{"formula": "amorphous In-Ga-Zn oxide (In:Ga:Zn = 1:3:2)", "case": "O atom (bonded to 3 In and 1 Ga; 3.64 Å from the defect) at interstitial H (charge +1; as a hydroxyl; nearest metals Zn at 2.5 Å, In at 2.7 Å, Zn at 2.8 Å, Ga at 3.0 Å and Zn at 3.0 Å)", "xc": "DFT (r2SCAN)", "remark": "not checked against measurements; a learned potential made the glass; without the cell's charged background, about 0.2 eV higher per unit of positive charge; with the core hole its sign may differ", "initial-state O 1s binding energy relative to the average for oxygen in the defect-free film [eV]": 0.15, "O 1s binding energy shift without final-state effects, relative to the same atom in the absence of the defect [eV]": 0.43}
{"formula": "bixbyite In2O3", "case": "substitutional carbon on the oxygen site", "xc": "DD-RSH-CAM", "remark": "a further charge may be stable", "upper limit of the stable charge-state range [e]": 4, "lowest stable defect charge state [e]": -1}
{"formula": "the reaction HCOOH* → HCOO* + H* on Mo(111)", "xc": "RPBE//rev-vdW-DF2", "reaction barrier measured from the adsorbed reactant [eV]": 0.61, "transition-state level on the energy profile, with the gas-phase reactant as zero [eV]": -0.29}
{"formula": "HCOOH* dissociation to HCOO* + H* on CO/Rh(111) with 6.0 CO species/nm²", "case": "1.01 nm² cell", "xc": "harmonic transition-state theory on RPBE//rev-vdW-DF2", "log10(k_1/s⁻¹), forward step, T = 200 °C": 6.0, "log10(k_1/s⁻¹), forward step, T = 300 °C": 7.1, "log10(k_1/s⁻¹), forward step, T = 400 °C": 7.8, "log10 of the reverse rate constant in s⁻¹ at 300 °C, per site at unit coverages": 6.1}
{"formula": "Mo substituting for Si at the Σ11 (113)[1-10] symmetric tilt grain boundary in fluorite CoSi2", "case": "1.07 solute atoms per nm²", "xc": "DFT (r2SCAN)", "minimum Mo-Co internuclear distance [Å]": 2.33, "minimum Mo-Si internuclear distance [Å]": 2.58, "normal expansion relative to the clean grain boundary [Å]": 0.02}
{"formula": "gas-phase reaction B(hmds)3 → B(hmds)2 + hmds", "case": "hmds: bis(trimethylsilyl)amido", "xc": "PBE0-D3(BJ)", "remark": "not checked against measurements", "reaction enthalpy for bond cleavage at 298 K [kJ/mol]": 430.8, "reaction entropy at 298 K and 1 bar [J/(mol K)]": 323}
{"formula": "bare Co(0001) surface", "case": "reaction Mo(MeCp)(CO)2(NO) → Mo(MeCp)(CO)2* + NO* (Mo(MeCp)(CO)2(NO) = dicarbonyl(methylcyclopentadienyl)(nitrosyl)molybdenum), 0.84 nm² cell", "xc": "RPBE//r²SCAN+rVV10", "remark": "not checked against measurements; other bonds change too", "adsorbed-product state energy with respect to the isolated reactants [eV]": -0.48}
{"formula": "gaseous GeMe(NH2)2⁺", "case": "singlet, cation of: diamido(methyl)germanium", "xc": "ωB97X-D3(BJ)", "Ge partial atomic charge (Hirshfeld) [e]": 0.72, "methyl ligand charge (Hirshfeld) [e]": 0.13, "Hirshfeld charge per amido ligand [e]": 0.08}